Simulation summary

| Crystal | Space group | Functional | Result |
|---|---|---|---|
| SrZnAl | Pnma | r2SCAN meta-GGA | interband ε2 (0.5 eV) 34; interband ε2 (0.75 eV) 29; interband ε2 (1 eV) 26; interband ε2 (1.25 eV) 21; interband ε2 (1.5 eV) 22; interband ε2 (2 eV) 28 |
| Li2Sr3Tl | P-3m1 | r2SCAN meta-GGA | interband ε2 (0.5 eV) 73; interband ε2 (0.75 eV) 35; interband ε2 (1 eV) 18; interband ε2 (1.25 eV) 12; interband ε2 (1.5 eV) 10; interband ε2 (2 eV) 9.7 |
| LaOPRh | P4/nmm | r2SCAN meta-GGA | interband ε2 (0.5 eV) 7.2; interband ε2 (0.75 eV) 7.4; interband ε2 (1 eV) 7.2; interband ε2 (1.25 eV) 3.3; interband ε2 (1.5 eV) 1.9; interband ε2 (2 eV) 6.2 |
| Mo3PdV4 | P4/mmm | r2SCAN meta-GGA | interband ε2 (0.5 eV) 97; interband ε2 (0.75 eV) 92; interband ε2 (1 eV) 111; interband ε2 (1.25 eV) 58; interband ε2 (1.5 eV) 48; interband ε2 (2 eV) 29 |
| BiIn2Te | R-3m | r²SCAN+rVV10 | interband ε2 (0.5 eV) 31; interband ε2 (0.75 eV) 20; interband ε2 (1 eV) 12; interband ε2 (1.25 eV) 12; interband ε2 (1.5 eV) 21; interband ε2 (2 eV) 37 |
| HfRh2 | Cmmm | r2SCAN meta-GGA | interband ε2 (0.5 eV) 59; interband ε2 (0.75 eV) 46; interband ε2 (1 eV) 30; interband ε2 (1.25 eV) 25; interband ε2 (1.5 eV) 28; interband ε2 (2 eV) 23 |
| Al4Ba2Ga3Pd | P-4m2 | r2SCAN meta-GGA | interband ε2 (3 eV) 17; interband ε2 (5 eV) 6.1 |
| Al3Cu3Sc2Zr | Amm2 | r2SCAN meta-GGA | interband ε2 (0.5 eV) 48; interband ε2 (0.75 eV) 46; interband ε2 (1 eV) 36; interband ε2 (1.25 eV) 34; interband ε2 (1.5 eV) 27; interband ε2 (2 eV) 21 |